1. Ba3Zr2O7 in I4/mmm, interstitial Zr, in the growth that favours it most: r2SCAN with HSE06 band edges (remark: further charges may be stable) defect formation energy at the valence band maximum (q = +4) -9.79 eV, defect formation energy at the valence band maximum (q = +3) -5.77 eV
2. HfO2 in Pca21, Al on Hf's site next to Sr on Hf's site: PBE0 (remark: the host may rearrange around Al_Hf–Sr_Hf(-1)) E(1−/3−) - E_VBM 2.26 eV
3. ZnTmCsTe3 in Cmcm, point defect N_Te, Wyckoff position 8f (0, 0.38, 0.55): HSE06 (remark: 4f levels left out) E(1+/1−) - E_VBM 0.26 eV, E_CBM - E(1+/1−) 1.83 eV
4. Nb2Li6O7(212) slab in P-1, Li-terminated, with LiNbO beneath, from the bulk band edges: HSE06 EA 1.80 eV
5. Sr3Ir4Ga4 in I-43m, dilute Al solute: r2SCAN (remark: it replaces Ga) dissolution energy at saturation 0.40 eV, volume change 0.2 Å³ per solute atom
6. HgMg2Se3 in Cc, point defect Li_Mg, 4a site (0.0, 0.25, 0.5), most favorable growth conditions for the defect: r2SCAN+rVV10 with HSE06 band edges defect formation energy at the valence band maximum (q = +1) 0.86 eV, defect formation energy at the valence band maximum (q = 0) 0.98 eV, defect formation energy at the valence band maximum (q = -1) 1.47 eV
7. BaAgScS3 in Pnma, Ba on Sc's site, in the growth that favours it most: r2SCAN with HSE06 band edges (remark: further charges may be stable) defect formation energy at the valence band maximum (q = -1) 2.36 eV
8. Bi4Au3La3 in I-43d, point defect La_Au, in the growth limit that most favours this defect: r2SCAN+rVV10 with HSE06 band edges defect formation energy at mid-gap 4.24 eV
9. Zn4TeSe3 in P-43m, point defect F_Te, in the growth limit that most favours this defect: r2SCAN+rVV10 with HSE06 band edges defect formation energy at the valence band maximum (q = +1) 0.23 eV, defect formation energy at the valence band maximum (q = 0) 2.22 eV, defect formation energy at the valence band maximum (q = -1) 3.44 eV
10. Mn3Cu2O8(31-1) slab in C2/m, O-terminated, with MnO2 beneath: r2SCAN+U magnetic moment within the atomic spheres of the uppermost Mn atoms 2.54 μ_B, magnetic moment within the atomic spheres of the uppermost Cu atoms 0.63 μ_B
11. ZnMgSe2 in I-42d, point defect F_Se: r2SCAN+rVV10 with HSE06 band edges zero-phonon line energy E_ZPL for capture of a hole by the defect with charge -1 1.83 eV, structural relaxation energy after a defect of charge -1 captures a hole 0.82 eV, mean phonon energy ħω for hole capture at q = -1 19 meV, lower bound on the Huang–Rhys factor S for hole capture in charge state -1 42.2, classical NMP hole-capture barrier (initial charge state -1) 0.31 eV, PL band maximum ħω_max for radiative capture of a VBM hole in charge state -1 1.01 eV
12. AlCo2Ta2Sb(110) slab in I-42d, AlCo2Ta2Sb-terminated, with AlCo2Ta2Sb beneath, from the bulk band edges: HSE06 E_vac − E_VBM 4.91 eV
13. Na2LuMoO4(PO4) in Ibca, Lu vacancy, in the growth that favours it most: r2SCAN with HSE06 band edges (remark: further charges may be stable) defect formation energy at mid-gap 2.59 eV
14. VTi5C6 in C2/m, neutral point defect Vac_C, Wyckoff 8j, x = 0.25, y = 0.34, z = 0.75, carbon-rich growth: r2SCAN defect formation enthalpy ΔHf 0.38 eV
15. Zr7Cu4S16 in R3m, point defect Cl_S, at (0.17, 0.83, 0.02) on the 9b Wyckoff position: HSE06 E(1+/0) - E_VBM 1.09 eV, donor ionization energy (1+/0) 0.00 eV
16. WSeS in P-3m1, V on W's site: HSE06 acceptor ionization energy (0/1−) 0.32 eV, E_CBM - E(0/1−) 1.07 eV
17. In2Bi in P63/mmc, (0001) surface, ending in InBi over In and, on the other side, ending in In over InBi: r2SCAN+rVV10 average surface energy of the two slab faces 0.51 J/m^2, mean direction-averaged surface stress (tensile positive) 0.5 N/m
18. MnCo2Ga3 in P4/mmm, (100) surface, ending in half a plane of MnCo2 over 3 Ga: r2SCAN scalar surface stress ½ Tr f (positive if tensile) 0.6 N/m
19. Zn2HgSe3 in Cc, substitutional vanadium impurity at the zinc site, 4a site (0.0, 0.42, 0.0), most favorable growth conditions for the defect: r2SCAN+rVV10 with HSE06 band edges (remark: further charges may be stable) defect formation energy at the valence band maximum (q = +3) 0.34 eV, defect formation energy at the valence band maximum (q = +2) 0.07 eV, defect formation energy at the valence band maximum (q = +1) 0.05 eV, defect formation energy at the valence band maximum (q = 0) 1.35 eV
20. CaCu2S2 in P-3m1, interstitial H: r2SCAN with HSE06 band edges unpaired electron number in the q = +1 state 0.00, unpaired electron number in the q = 0 state 1, unpaired electron number in the q = -1 state 0.00
21. Bi6SeO12(10-11) slab in R-3, O-terminated, with Bi beneath, from the bulk band edges: r2SCAN EA 3.69 eV
22. Cu3AsSeS3(001) slab in Cm, terminated by a half-occupied layer of SeS, with CuAs beneath: r2SCAN E_vac − EF 5.68 eV
23. ZrMg6O8 in Fm-3m, point defect O_i, in the growth limit that most favours this defect: r2SCAN with HSE06 band edges (remark: further charges may be stable; The perfect crystal gains by a distortion that a defect or a carrier set off in another calculation, so it is probably unstable at 0 K, and these numbers are for the undistorted form) defect formation energy at mid-gap 1.70 eV
24. MgZn7Se8 in F-43m, Zn vacancy, site 4b at 0.5 0.5 0.5: r2SCAN with HSE06 band edges unpaired electron number in the q = +2 state 0.00, unpaired electron number in the q = -1 state 1, unpaired electron number in the q = -2 state 0.00
25. AgAsTeO6 in P-31c, point defect Pm_Ag: r2SCAN with HSE06 band edges (remark: further charges may be stable) number of unpaired electrons outside 4f shells in charge state +2 0.00, number of unpaired electrons outside 4f shells in charge state +1 1
26. 1T-NbTe2(0001) slab, Te-terminated, with Nb beneath: r2SCAN+rVV10 work of cleavage 24.5 meV Å⁻², scalar surface stress ½ Tr f (positive if tensile) 0.3 N/m
27. Mg2CdTe3 in Cc, Li on Cd's site: r2SCAN+rVV10 with HSE06 band edges (remark: further charges may be stable) unpaired electron number in the q = 0 state 1, unpaired electron number in the q = -1 state 0.00
28. CdS in P63mc, point defect V_Cd, on the 2b lattice site, (x, y, z) = (1/3, 2/3, 0.83): r2SCAN+rVV10 with HSE06 band edges (remark: further charges may be stable) full width at half maximum of the emission band at 300 K for electron capture at charge -1 0.38 eV
29. ZnO, (Cu_Zn–Si_Zn) defect complex: HSE06 E(2+/1+) - E_VBM 1.79 eV, E_CBM - E(2+/1+) 0.75 eV
30. SnGeS3(110) slab in P21/c, Sn-terminated, with S beneath: r2SCAN+rVV10 specific surface energy 0.33 J/m^2
31. MoY2Te3O12 in Pnma: HSE06 calculated 1L band gap 4.58 eV
32. AlN, (Si_Al–Zr_Al) defect complex: HSE06 pair binding energy (positive if bound) for EF at the VBM -0.48 eV, pair binding energy (positive if bound) for EF at midgap -0.48 eV, pair binding energy (positive if bound) for neutral defects 1.09 eV